The point defect In(Ga)^0 (site 1 of 4) in MgIn2Ga9 (P4/mmm) (supercell size: 24 atoms, reference: pure elements) was studied in PET-OMAD-S (machine-learned potential), where its formation enthalpy equals 0.2 eV.